Crystal & Case & Method & Remark & E$_m$(Ru_i) along [2-1-10], self-interstitial [eV] & E$_m$(Ru_i) along [01-10], self-interstitial [eV] \\
\hline
Ru self-diffusion along the coincidence interface of Ru(0001) with two sheets of graphene & 13:16 surface unit cell match, twist angle 13.9°, graphene strain -1% and -1% & RPBE+D4 & the same calculation in r2SCAN missed its lab check; an idealized interface; its dispersion energy is unsure & 0.68 & 0.68 \\